Computed values

formula; symmetry; case; theory; remark; result
RhSn2; I4/mcm, tetragonal; r2SCAN structure; DFT-r2SCAN; -; "ballistic-limit conductance per cross-sectional area, current crossing the (001) plane 0.433 ×10¹⁵ S/m²; ballistic-limit conductance per cross-sectional area, current crossing the (100) plane 0.546 ×10¹⁵ S/m²; ballistic-limit conductance per cross-sectional area, current crossing the (110) plane 0.516 ×10¹⁵ S/m²; ballistic-limit conductance per cross-sectional area, current crossing the (101) plane 0.478 ×10¹⁵ S/m²; ballistic-limit conductance per cross-sectional area, current crossing the (111) plane 0.487 ×10¹⁵ S/m²"
a-InGaZnO4 (low density, 5.53 g/cc); -; "H atom (of a hydroxyl; nearest O at 0.989 and 1.64 Å; its O has Zn at 1.87 Å (which has 4 O), Zn at 1.93 Å (4 O)) at interstitial H (charge +1; as a hydroxyl; nearest metals Zn at 2.4 Å, Zn at 2.5 Å, Zn at 2.7 Å, In at 3.1 Å and Ga at 3.4 Å)"; HSE06 on r2SCAN geometries; "such values missed their lab check, which had only other elements; a learned potential made the glass; includes a lasting rearrangement of the glass"; "quadrupolar coupling C_Q(²H) 0.215 MHz; quadrupolar asymmetry 0.08"
the reaction Al(CH3CH(CH2)CH3)3Br* + TiBr3* → Al(CH3CH(CH2)CH3)2Br* + Ti(CH3CH(CH2)CH3)Br3* on Al-terminated Al3Ti(110); -; -; harmonic transition-state theory on optB88-vdW//rev-vdW-DF2; the same calculation in rev-vdW-DF2 missed its lab check on barriers; log10 of the reverse reaction rate per site in s⁻¹ at unit coverages and 300 °C 5.7
t-phase Hf0.5Zr0.5O2 (P42/nmc) with 6.25% Ho (cation-site basis) and 1.56% compensating O vacancies (O-site basis); -; stress-free, one quasi-random Hf15Zr15Ho2O63 cell; DFT-PBEsol; not checked against measurements; "shortest pseudocubic lattice parameter 5.072 Å; second-longest pseudocubic lattice parameter 5.081 Å; longest pseudocubic axis 5.153 Å"